the elementary step CH3C* + * → CH3* + C* on Mo(321) was studied in harmonic transition-state theory on optB88-vdW//rev-vdW-DF2 (remark: the same calculation in rev-vdW-DF2 missed its lab check on barriers), where its log10(k_1/s⁻¹), forward step, T = 200 °C equals 2.4, its log10(k_1/s⁻¹), forward step, T = 300 °C equals 4.4, its log10(k_1/s⁻¹), forward step, T = 400 °C equals 5.8 and its log10(k_rev/s⁻¹) at 300 °C, per site at unit coverages equals 0.9. the reaction Ru(dmpd)2* → Ru(dmpd)* + dmpd* on Ru(0001) (dmpd: 2,4-dimethylpentadienyl) was studied in harmonic transition-state theory on r2SCAN+rVV10//rev-vdW-DF2 (remark: the same calculation in rev-vdW-DF2 missed its lab check on barriers; the saddle is mainly another motion than the bond's breaking; further bonds break past the saddle), where its log10(k_1/s⁻¹), forward step, T = 200 °C equals 4.4, its log10(k_1/s⁻¹), forward step, T = 300 °C equals 6.0, its log10(k_1/s⁻¹), forward step, T = 400 °C equals 7.1, its log10(k_rev/s⁻¹) at 300 °C, per site at unit coverages equals -28.2 and its common logarithm of the reaction probability per molecule striking the surface from the gas at 300 °C equals 0.0.